DFT results

amorphous InGaZnO4 with a low mass density of 5.24 g cm⁻³, O atom (of a hydroxyl; neighbours Zn at 1.97 Å (which has 5 O), In at 2.14 Å (6 O); H at 0.978 Å; 0.98 Å from the defect) at interstitial H (charge -1; as a hydroxyl; nearest metals Zn at 2.5 Å, In at 2.7 Å, In at 2.9 Å, Zn at 3.0 Å and In at 3.4 Å)
functional: HSE06 on r²SCAN geometries
remark: such values missed their lab check; a learned potential made the glass; the structure isn't a minimum in HSE06; it may ionize in a larger cell; metals trap two of the electrons, and in HSE06 such forms are almost never as stable as charge +1; the sign means little, as η is near 1
¹⁷O C_Q: 5.68 MHz
quadrupolar asymmetry parameter η_Q: 0.91

amorphous InGaZnO_x (In/Ga/Zn molar ratio 4/2/3), O atom (bonded to 2 In and 1 Zn; 2.97 Å from the defect) at interstitial H (charge +1; as a hydroxyl; nearest metals Ga at 2.4 Å, In at 2.7 Å, Ga at 2.8 Å, In at 2.8 Å and In at 2.8 Å)
functional: r²SCAN
remark: such values missed their lab check; a learned potential made the glass
¹⁷O C_Q: 6.05 MHz
quadrupolar asymmetry parameter η_Q: 0.03

amorphous InGaZnO_x (In/Ga/Zn molar ratio 5/1/6), O atom (bonded to 2 In and 1 Zn; to 2 In and 2 Zn without the defect; 3.75 Å from the defect) at an O vacancy holding one H (charge +1; as H on metal; the missing O was bonded to 2 In and 2 Zn; nearest metals Zn at 2.0 Å, In at 2.2 Å, Zn at 2.2 Å, In at 2.3 Å and Ga at 3.7 Å)
functional: HSE06 on r²SCAN geometries
remark: such values missed their lab check; a learned potential made the glass
¹⁷O C_Q: 5.53 MHz

amorphous In-Zn-O with In:Zn = 1:3, O atom (bonded to 3 In and 1 Zn; 2.47 Å from the defect) at interstitial H (charge -1; as a hydroxyl; nearest metals Zn at 2.4 Å, In at 2.5 Å, Zn at 2.6 Å, In at 2.6 Å and Zn at 2.8 Å)
functional: HSE06 on r²SCAN geometries
remark: such values missed their lab check; a learned potential made the glass; metals trap two of the electrons, and in HSE06 such forms are almost never as stable as charge +1; includes a lasting rearrangement of the glass
¹⁷O C_Q: 1.31 MHz

amorphous In-Ga oxide (In:Ga = 1:5), O atom (bonded to 3 Ga at 1.82 to 1.89 Å), defect-free, quenched sample 2
functional: r²SCAN
remark: such values missed their lab check; a learned potential made the glass
¹⁷O C_Q: 5.70 MHz
quadrupolar asymmetry parameter η_Q: 0.27

amorphous InGaZnO_x (In/Ga/Zn molar ratio 3/1/1), O atom (bonded to 2 In and 1 Ga; 2.95 Å from the defect) at an O vacancy (charge 0; the missing O was bonded to 3 In and 1 Ga; nearest metals In at 2.1 Å, In at 2.1 Å, Ga at 2.2 Å, In at 2.4 Å and In at 2.6 Å)
functional: LAK on r²SCAN geometries
remark: such values missed their lab check; a learned potential made the glass; it may ionize in a larger cell
¹⁷O C_Q: 3.76 MHz

amorphous In-Ga-Zn oxide (In:Ga:Zn = 2:2:1), O atom (bonded to 1 In, 1 Ga and 2 Zn; to 1 Ga and 2 Zn without the defect; 3.88 Å from the defect) at interstitial H (charge -1; as H on metal; nearest metals Zn at 1.6 Å, In at 1.9 Å, In at 3.0 Å, Zn at 3.3 Å and Zn at 3.3 Å)
functional: LAK on r²SCAN geometries
remark: such values missed their lab check; a learned potential made the glass; usually not the lowest form at this charge; includes a lasting rearrangement of the glass
¹⁷O C_Q: -2.67 MHz

amorphous In-Ga-Zn oxide (In:Ga:Zn = 10:1:1), O atom (bonded to 2 In and 1 Ga; 3.00 Å from the defect) at interstitial H (charge -1; as a hydroxyl; nearest metals Ga at 2.4 Å, In at 2.8 Å, In at 3.0 Å, In at 3.1 Å and In at 3.1 Å)
functional: HSE06 on r²SCAN geometries
remark: such values missed their lab check; a learned potential made the glass; metals trap two of the electrons, and in HSE06 such forms are almost never as stable as charge +1; includes a lasting rearrangement of the glass
¹⁷O C_Q: 3.76 MHz

amorphous In-Ga-Zn oxide (In:Ga:Zn = 2:1:1), O atom (bonded to 1 Ga and 2 Zn; to 1 In, 1 Ga and 2 Zn without the defect; 1.77 Å from the defect) at interstitial H (charge +1; as a hydroxyl; nearest metals Zn at 2.3 Å, Zn at 2.3 Å, In at 2.6 Å, Ga at 2.8 Å and In at 3.0 Å)
functional: r²SCAN
remark: such values missed their lab check; a learned potential made the glass
¹⁷O C_Q: 4.14 MHz
quadrupolar asymmetry parameter η_Q: 0.67

amorphous In-Ga-O with In:Ga = 1:1, O atom (of a hydroxyl; neighbours In at 2.13 Å (which has 6 O), In at 2.13 Å (5 O); H at 0.982 Å; 0.98 Å from the defect) at interstitial H (charge +1; as a hydroxyl; nearest metals Ga at 2.4 Å, In at 2.7 Å, In at 2.8 Å, Ga at 3.1 Å and Ga at 3.3 Å)
functional: HSE06 on r²SCAN geometries
remark: such values missed their lab check; a learned potential made the glass
¹⁷O C_Q: 6.95 MHz
quadrupolar asymmetry parameter η_Q: 0.68

amorphous In-Ga-Zn oxide (In:Ga:Zn = 1:3:2), O atom (bonded to 1 In and 2 Ga; 3.10 Å from the defect) at an O vacancy holding one H (charge +1; as H on metal; the missing O was bonded to 1 In and 2 Ga; nearest metals Ga at 1.9 Å, Ga at 1.9 Å, In at 2.7 Å, Zn at 3.4 Å and In at 3.5 Å)
functional: r²SCAN
remark: such values missed their lab check; a learned potential made the glass
¹⁷O C_Q: 6.11 MHz
quadrupolar asymmetry parameter η_Q: 0.33

amorphous In-Zn-O with In:Zn = 1:2, O atom (neighbours Zn at 1.92 Å (which has 3 O), Zn at 1.96 Å (4 O), Zn at 2.03 Å (4 O), Zn at 2.06 Å (5 O); 2.75 Å from the defect) at an O vacancy (charge +2; the missing O was bonded to 1 In and 3 Zn; nearest metals In at 2.3 Å, Zn at 2.4 Å, Zn at 2.5 Å, Zn at 2.7 Å and Zn at 3.3 Å)
functional: HSE06 on r²SCAN geometries
remark: such values missed their lab check; a learned potential made the glass
¹⁷O C_Q: 3.29 MHz
quadrupolar asymmetry parameter η_Q: 0.13